GeCu2O4 [C2/c] / PBEsol+DMFT / largest lasting moment of a d shell in the paramagnet: 0.858 μB / largest instantaneous moment of a d shell: 0.940 μB
TaV2Rh3Ni6 [C2/m], +4.5% biaxial strain parallel to (100), zero out-of-plane strain / HSE / theoretical band gap: 0.0 eV